compound, space group, theory, remark, result
double perovskite AgAuCl6Cs2, I4/mmm, r²SCAN, -, position of the strongest Raman peak above 50 cm⁻¹ 288 1/cm; scattering efficiency S of the strongest band at Raman shifts above 50 cm⁻¹ 478454 10⁻⁹ per cm and steradian; differential Raman cross-section per unit volume summed over all non-LO lines above 50 cm⁻¹ 707601 10⁻⁹ per cm and steradian; contribution of the strongest Raman mode to the total peak area above 50 cm⁻¹ (without longitudinal optical modes) 68 %; highest zone-centre vibrational wavenumber excluding the longitudinal-optical (LO) shift 321 1/cm
Al2K2O7Sb2, R-3m, r²SCAN, with a line 97% as strong at 527 cm⁻¹, position of the strongest Raman peak above 50 cm⁻¹ 433 1/cm